{"formula": "4H-silicon carbide", "case": "Rh at an interstitial site, spin-polarized, total moment 2 μB at charge state +1 and 1 μB at charge state 0, not the lowest-energy structure but a metastable one at charge state 0", "xc": "HSE", "remark": "the spin is unsure; such energies were too low in their lab check", "vertical emission energy for recombination of a conduction band electron with the defect in charge state +1 [eV]": 0.49, "vertical optical ionization energy, electron to the conduction band, initial charge state 0 [eV]": 2.57, "vertical optical emission energy, defect to valence band, charge 0 before capture [eV]": 0.57, "E_abs for hole photoemission to the valence band from q = +1 (vertical) [eV]": 2.65}
{"formula": "baddeleyite-type hafnium oxide", "case": "vanadium-for-Hf substitution, net magnetization 1 μB (q = 0), 2 μB (q = -1)", "xc": "HSE", "remark": "such energies were too low in their lab check", "vertical emission energy for recombination of a conduction band electron with the defect in charge state 0 [eV]": 2.06, "vertical optical ionization energy, electron to the conduction band, initial charge state -1 [eV]": 4.31}